At the SG4 level, Ac<sub>4</sub>CdZnO<sub>8</sub> (space group Cmmm) (remark: doubtful: the cell and its end members may not have kept one structure) shows a ΔE<sub>mix</sub> vs. I4/mmm ZnAc<sub>2</sub>O<sub>4</sub> and I4/mmm CdAc<sub>2</sub>O<sub>4</sub> of -1.149 meV/atom.